* Al$_7$Cr (Fm$\bar{3}$m, no. 225), neutral $\mathrm{N_{i}}$ center, in the aluminum-rich limit, using a cell of 32 atoms: MS1 (remark: doubtful: it includes the strain energy of another functional's geometry) formation energy E$_f$ -0.48 eV
* SnCd$_2$S$_2$Se (P3m1, no. 156), neutral $\mathrm{S_{Sn}}$ center, 24-atom supercell, elemental reference states: r²SCAN formation energy E$_f$ 1.76 eV